{"compound": "orthorhombic C2ScZr2", "space_group": "Immm", "method": "r²SCAN", "plasma frequency [eV]": 3.30, "rms band velocity at the Fermi level [×10⁵ m/s]": 3.94, "ρ_0 × λ [×10⁻¹⁶ Ω m²]": 19.0, "lowest plasma frequency ω_p [eV]": 3.08, "maximum plasma frequency [eV]": 3.51, "best-axis ρλ [×10⁻¹⁶ Ω m²]": 17.7}